Computed values

1. VWSb in I4/mmm: DFT (r2SCAN) Neel temperature 172 K, mean field temperature 191 K, Curie Weiss temperature 125 K, magnon bandwidth 245 meV, fastest magnon speed 58 km/s, slowest magnon speed 45 km/s
2. Sc2MnGeSi in C2/m: DFT (r2SCAN) Neel temperature 632 K, mean field temperature 887 K, Curie Weiss temperature -18 K, magnon bandwidth 245 meV
3. V2Co2Zn in P4/mbm: DFT (r2SCAN) (remark: The state that began with all its spins parallel has lost its moments, and lies 11 meV per spin above this order in r2SCAN, which is far less than parallel spins do in the model. So its spins don't follow the model, and none of these values can be relied on) Neel temperature 184 K, mean field temperature 232 K, Curie Weiss temperature -64 K, fastest magnon speed 73 km/s
4. VCr2Ir3 in Cmmm: DFT (r2SCAN) Neel temperature 773 K, mean field temperature 1120 K, Curie Weiss temperature -521 K, magnon bandwidth 303 meV, fastest magnon speed 92 km/s, slowest magnon speed 53 km/s